Simulation summary

Crystal & Case & Method & Remark & Total-energy difference E − E(polar) [meV per 4-atom cell] \\
\hline
single GeTe sheet adopting the SnS crystal structure & displacement switched to the zigzag direction, polar lattice kept & r2SCAN+rVV10 & not checked against measurements; the gap closes, so it's sensitive to the k-mesh & 85.53 \\
monolayer SnSiSSe in the SnS structure (Si, S above, Sn, Se below) & with the ferroelectric distortion removed, cell fully relaxed & r2SCAN+rVV10 & not checked against measurements; the gap closes away from the polar form, so it's sensitive to the k-mesh & 454.72 \\